DFT results

With PBEsol ΔSCF on r²SCAN+rVV10 geometries, we obtain for an Al atom (bonded to 3 H and N, and to O of the surface) of intact adsorbed AlH3(NMe3) on hydroxylated α-Al2O3(0001) termination with 15.3 μ-OH/nm² (coverage 0.73 × 10¹⁴ cm⁻²) (remark: not checked against measurements) a core-level Al 2p3/2 binding-energy shift (relative to Al bonded to 3 H and N in gaseous AlH3(NMe3)) of -1.12 eV. With HSE06 ΔSCF on r²SCAN+rVV10 geometries, we obtain for a surface Al atom (bonded to 3 N, and to Cl of the adsorbate; level with the adsorbate-free surface's top heavy atom) beside reacted SiHCl3 (split into Cl2HSi (on Al and N) and Cl (on Al)) on bare AlN(10-10) (coverage 1.08 per nm²) (remark: its lab check passed, but had no case like this; other products may be lower) an Al 2p3/2 binding energy shift relative to the substrate peak of 1.26 eV.